{"formula": "C", "case": "N substituting for C in a sheet, 12.5% N", "xc": "GGA-PBE", "remark": "doubtful", "total spin magnetic moment of the cell [Bohr magnetons]": 0.166, "largest atomic spin magnetic moment [Bohr magnetons]": 0.021}